DFT results

HSE06 (relaxed in HSE06) gives the N dopant at the O site of amorphous Ga-Zn-O with cation ratio Ga:Zn = 1:1 (at an O site with original bond lengths of 1.85 and 1.89 Å (Ga–O) and 1.97 Å (Zn–O)) (remark: a learned potential made the glass; not checked against measurements, and a related check on crystals missed; one site in one model; includes a lasting rearrangement of the glass) an E_CBM - E(0/1-) of 1.64 eV, an E(1+/1-) - E_VBM of 1.18 eV and an acceptor ionization energy (0/1-) of 1.23 eV.
HISS predicts that an O vacancy in amorphous In-Ga-Zn oxide (In:Ga:Zn = 1:2:1) (mean over sites) (remark: a learned potential made the glass; not checked against measurements) has an E_CBM - E(2+/0) of 0.44 eV and an energy of the conduction band minimum relative to the (+2/0) transition level, after any downhill hop at each charge of 0.12 eV.